Rh2NiAgAl12 (I4/mmm) (P = 2 GPa) was studied in r²SCAN, where its volume equals 14.7 Å³/atom.